Relaxed structures from a DFT study of an ordered alloy with Pb on 1 of 16 Cu sites in Cu (Fm-3m); neutral Cu15Pb cell of symmetry Im-3m, in tension along [110]

They can include metastable forms, forms that only their symmetry keeps from distorting, and reference structures, such as a clean host or a free molecule. Many lattices were held, and may come from another functional.

The crystal with its guest (Cu15Pb), relaxed in r2SCAN with the lattice free:
{"group": "Im-3m", "cell": {"a": 7.33}, "sites": [["Cu", "6b", 0, 0, 0.5], ["Cu", "24h", 0, 0.2593, 0.2593], ["Pb", "2a", 0, 0, 0]]}

The crystal with its guest (Cu15Pb), relaxed in r2SCAN with its tensile strain held at 1% and its other strains free:
{"group": "Fmmm", "cell": {"a": 7.267, "b": 10.381, "c": 10.47}, "sites": [["Cu", "4b", 0, 0, 0.5], ["Cu", "8c", 0, 0.25, 0.25], ["Cu", "8h", 0, 0.2409, 0.5], ["Cu", "8i", 0, 0, 0.2588], ["Cu", "32p", 0.2406, 0.1296, 0.37], ["Pb", "4a", 0, 0, 0]]}

The crystal with its guest (Cu15Pb), relaxed in r2SCAN with its tensile strain held at 2.5% and its other strains free:
{"group": "Fmmm", "cell": {"a": 7.169, "b": 10.406, "c": 10.626}, "sites": [["Cu", "4b", 0, 0, 0.5], ["Cu", "8c", 0, 0.25, 0.25], ["Cu", "8h", 0, 0.2413, 0.5], ["Cu", "8i", 0, 0, 0.2578], ["Cu", "32p", 0.2403, 0.1296, 0.3694], ["Pb", "4a", 0, 0, 0]]}

The crystal with its guest (Cu15Pb), relaxed in r2SCAN with its tensile strain held at 5% and its other strains free:
{"group": "Fmmm", "cell": {"a": 6.992, "b": 10.458, "c": 10.885}, "sites": [["Cu", "4b", 0, 0, 0.5], ["Cu", "8c", 0, 0.25, 0.25], ["Cu", "8h", 0, 0.242, 0.5], ["Cu", "8i", 0, 0, 0.2557], ["Cu", "32p", 0.2396, 0.1296, 0.3685], ["Pb", "4a", 0, 0, 0]]}

The crystal with its guest (Cu15Pb), relaxed in r2SCAN with its tensile strain held at 7.5% and its other strains free:
{"group": "Fmmm", "cell": {"a": 6.791, "b": 10.535, "c": 11.144}, "sites": [["Cu", "4b", 0, 0, 0.5], ["Cu", "8c", 0, 0.25, 0.25], ["Cu", "8h", 0, 0.2427, 0.5], ["Cu", "8i", 0, 0, 0.2534], ["Cu", "32p", 0.2387, 0.1295, 0.3678], ["Pb", "4a", 0, 0, 0]]}

The crystal with its guest (Cu15Pb), relaxed in r2SCAN with its tensile strain held at 6.25% and its other strains free:
{"group": "Fmmm", "cell": {"a": 6.894, "b": 10.493, "c": 11.014}, "sites": [["Cu", "4b", 0, 0, 0.5], ["Cu", "8c", 0, 0.25, 0.25], ["Cu", "8h", 0, 0.2424, 0.5], ["Cu", "8i", 0, 0, 0.2546], ["Cu", "32p", 0.2392, 0.1296, 0.3681], ["Pb", "4a", 0, 0, 0]]}

The crystal with its guest (Cu15Pb), relaxed in r2SCAN with its tensile strain held at 10% and its other strains free:
{"group": "Fmmm", "cell": {"a": 6.519, "b": 10.698, "c": 11.403}, "sites": [["Cu", "4b", 0, 0, 0.5], ["Cu", "8c", 0, 0.25, 0.25], ["Cu", "8h", 0, 0.2444, 0.5], ["Cu", "8i", 0, 0, 0.2506], ["Cu", "32p", 0.2369, 0.1297, 0.3676], ["Pb", "4a", 0, 0, 0]]}

The crystal with its guest (Cu15Pb), relaxed in r2SCAN with its tensile strain held at 6.83% and its other strains free:
{"group": "Fmmm", "cell": {"a": 6.846, "b": 10.509, "c": 11.074}, "sites": [["Cu", "4b", 0, 0, 0.5], ["Cu", "8c", 0, 0.25, 0.25], ["Cu", "8h", 0, 0.2425, 0.5], ["Cu", "8i", 0, 0, 0.254], ["Cu", "32p", 0.239, 0.1295, 0.368], ["Pb", "4a", 0, 0, 0]]}

The crystal with its guest (Cu15Pb), relaxed in PBEsol with the lattice free:
{"group": "Im-3m", "cell": {"a": 7.302}, "sites": [["Cu", "6b", 0, 0, 0.5], ["Cu", "24h", 0, 0.2589, 0.2589], ["Pb", "2a", 0, 0, 0]]}

The crystal with its guest (Cu15Pb), relaxed in PBEsol with its tensile strain held at 1% and its other strains free:
{"group": "Fmmm", "cell": {"a": 7.241, "b": 10.339, "c": 10.43}, "sites": [["Cu", "4b", 0, 0, 0.5], ["Cu", "8c", 0, 0.25, 0.25], ["Cu", "8h", 0, 0.2413, 0.5], ["Cu", "8i", 0, 0, 0.2583], ["Cu", "32p", 0.241, 0.1294, 0.3702], ["Pb", "4a", 0, 0, 0]]}

The crystal with its guest (Cu15Pb), relaxed in PBEsol with its tensile strain held at 2.5% and its other strains free:
{"group": "Fmmm", "cell": {"a": 7.145, "b": 10.36, "c": 10.585}, "sites": [["Cu", "4b", 0, 0, 0.5], ["Cu", "8c", 0, 0.25, 0.25], ["Cu", "8h", 0, 0.2416, 0.5], ["Cu", "8i", 0, 0, 0.2575], ["Cu", "32p", 0.2408, 0.1294, 0.3696], ["Pb", "4a", 0, 0, 0]]}

The crystal with its guest (Cu15Pb), relaxed in PBEsol with its tensile strain held at 5% and its other strains free:
{"group": "Fmmm", "cell": {"a": 6.968, "b": 10.412, "c": 10.843}, "sites": [["Cu", "4b", 0, 0, 0.5], ["Cu", "8c", 0, 0.25, 0.25], ["Cu", "8h", 0, 0.2422, 0.5], ["Cu", "8i", 0, 0, 0.2555], ["Cu", "32p", 0.2402, 0.1294, 0.3687], ["Pb", "4a", 0, 0, 0]]}

The crystal with its guest (Cu15Pb), relaxed in PBEsol with its tensile strain held at 7.5% and its other strains free:
{"group": "Fmmm", "cell": {"a": 6.772, "b": 10.484, "c": 11.101}, "sites": [["Cu", "4b", 0, 0, 0.5], ["Cu", "8c", 0, 0.25, 0.25], ["Cu", "8h", 0, 0.243, 0.5], ["Cu", "8i", 0, 0, 0.2531], ["Cu", "32p", 0.2392, 0.1294, 0.3681], ["Pb", "4a", 0, 0, 0]]}

The crystal with its guest (Cu15Pb), relaxed in PBEsol with its tensile strain held at 6.25% and its other strains free:
{"group": "Fmmm", "cell": {"a": 6.872, "b": 10.445, "c": 10.972}, "sites": [["Cu", "4b", 0, 0, 0.5], ["Cu", "8c", 0, 0.25, 0.25], ["Cu", "8h", 0, 0.2426, 0.5], ["Cu", "8i", 0, 0, 0.2543], ["Cu", "32p", 0.2397, 0.1294, 0.3684], ["Pb", "4a", 0, 0, 0]]}

The crystal with its guest (Cu15Pb), relaxed in PBEsol with its tensile strain held at 10% and its other strains free:
{"group": "Fmmm", "cell": {"a": 6.522, "b": 10.621, "c": 11.359}, "sites": [["Cu", "4b", 0, 0, 0.5], ["Cu", "8c", 0, 0.25, 0.25], ["Cu", "8h", 0, 0.2445, 0.5], ["Cu", "8i", 0, 0, 0.2505], ["Cu", "32p", 0.2376, 0.1295, 0.3678], ["Pb", "4a", 0, 0, 0]]}

The crystal with its guest (Cu15Pb), relaxed in PBEsol with its tensile strain held at 6.85% and its other strains free:
{"group": "Fmmm", "cell": {"a": 6.826, "b": 10.461, "c": 11.034}, "sites": [["Cu", "4b", 0, 0, 0.5], ["Cu", "8c", 0, 0.25, 0.25], ["Cu", "8h", 0, 0.2428, 0.5], ["Cu", "8i", 0, 0, 0.2537], ["Cu", "32p", 0.2394, 0.1294, 0.3682], ["Pb", "4a", 0, 0, 0]]}

The crystal with its guest (Cu15Pb), relaxed in RPBE with the lattice free:
{"group": "Im-3m", "cell": {"a": 7.533}, "sites": [["Cu", "6b", 0, 0, 0.5], ["Cu", "24h", 0, 0.2593, 0.2593], ["Pb", "2a", 0, 0, 0]]}

The crystal with its guest (Cu15Pb), relaxed in RPBE with its tensile strain held at 1% and its other strains free:
{"group": "Fmmm", "cell": {"a": 7.472, "b": 10.665, "c": 10.76}, "sites": [["Cu", "4b", 0, 0, 0.5], ["Cu", "8c", 0, 0.25, 0.25], ["Cu", "8h", 0, 0.2409, 0.5], ["Cu", "8i", 0, 0, 0.2588], ["Cu", "32p", 0.2405, 0.1297, 0.3699], ["Pb", "4a", 0, 0, 0]]}

The crystal with its guest (Cu15Pb), relaxed in RPBE with its tensile strain held at 2.5% and its other strains free:
{"group": "Fmmm", "cell": {"a": 7.377, "b": 10.686, "c": 10.92}, "sites": [["Cu", "4b", 0, 0, 0.5], ["Cu", "8c", 0, 0.25, 0.25], ["Cu", "8h", 0, 0.2411, 0.5], ["Cu", "8i", 0, 0, 0.258], ["Cu", "32p", 0.2404, 0.1296, 0.3693], ["Pb", "4a", 0, 0, 0]]}

The crystal with its guest (Cu15Pb), relaxed in RPBE with its tensile strain held at 5% and its other strains free:
{"group": "Fmmm", "cell": {"a": 7.206, "b": 10.731, "c": 11.186}, "sites": [["Cu", "4b", 0, 0, 0.5], ["Cu", "8c", 0, 0.25, 0.25], ["Cu", "8h", 0, 0.2416, 0.5], ["Cu", "8i", 0, 0, 0.2561], ["Cu", "32p", 0.2399, 0.1296, 0.3684], ["Pb", "4a", 0, 0, 0]]}

The crystal with its guest (Cu15Pb), relaxed in RPBE with its tensile strain held at 7.5% and its other strains free:
{"group": "Fmmm", "cell": {"a": 7.013, "b": 10.792, "c": 11.453}, "sites": [["Cu", "4b", 0, 0, 0.5], ["Cu", "8c", 0, 0.25, 0.25], ["Cu", "8h", 0, 0.2422, 0.5], ["Cu", "8i", 0, 0, 0.2537], ["Cu", "32p", 0.2389, 0.1295, 0.3676], ["Pb", "4a", 0, 0, 0]]}

The crystal with its guest (Cu15Pb), relaxed in RPBE with its tensile strain held at 6.25% and its other strains free:
{"group": "Fmmm", "cell": {"a": 7.112, "b": 10.758, "c": 11.319}, "sites": [["Cu", "4b", 0, 0, 0.5], ["Cu", "8c", 0, 0.25, 0.25], ["Cu", "8h", 0, 0.2419, 0.5], ["Cu", "8i", 0, 0, 0.2549], ["Cu", "32p", 0.2395, 0.1296, 0.368], ["Pb", "4a", 0, 0, 0]]}

The crystal with its guest (Cu15Pb), relaxed in RPBE with its tensile strain held at 10% and its other strains free:
{"group": "Fmmm", "cell": {"a": 6.767, "b": 10.917, "c": 11.719}, "sites": [["Cu", "4b", 0, 0, 0.5], ["Cu", "8c", 0, 0.25, 0.25], ["Cu", "8h", 0, 0.2434, 0.5], ["Cu", "8i", 0, 0, 0.2511], ["Cu", "32p", 0.2375, 0.1297, 0.3673], ["Pb", "4a", 0, 0, 0]]}

The crystal with its guest (Cu15Pb), relaxed in RPBE with its tensile strain held at 8.75% and its other strains free:
{"group": "Fmmm", "cell": {"a": 6.898, "b": 10.842, "c": 11.586}, "sites": [["Cu", "4b", 0, 0, 0.5], ["Cu", "8c", 0, 0.25, 0.25], ["Cu", "8h", 0, 0.2426, 0.5], ["Cu", "8i", 0, 0, 0.2523], ["Cu", "32p", 0.2383, 0.1296, 0.3674], ["Pb", "4a", 0, 0, 0]]}

The crystal with its guest (Cu15Pb), relaxed in RPBE with its tensile strain held at 8.12% and its other strains free:
{"group": "Fmmm", "cell": {"a": 6.957, "b": 10.817, "c": 11.519}, "sites": [["Cu", "4b", 0, 0, 0.5], ["Cu", "8c", 0, 0.25, 0.25], ["Cu", "8h", 0, 0.2424, 0.5], ["Cu", "8i", 0, 0, 0.2531], ["Cu", "32p", 0.2387, 0.1295, 0.3675], ["Pb", "4a", 0, 0, 0]]}

The crystal with its guest (Cu15Pb), relaxed in RPBE with its tensile strain held at 6.9% and its other strains free:
{"group": "Fmmm", "cell": {"a": 7.063, "b": 10.773, "c": 11.389}, "sites": [["Cu", "4b", 0, 0, 0.5], ["Cu", "8c", 0, 0.25, 0.25], ["Cu", "8h", 0, 0.2421, 0.5], ["Cu", "8i", 0, 0, 0.2543], ["Cu", "32p", 0.2392, 0.1295, 0.3678], ["Pb", "4a", 0, 0, 0]]}
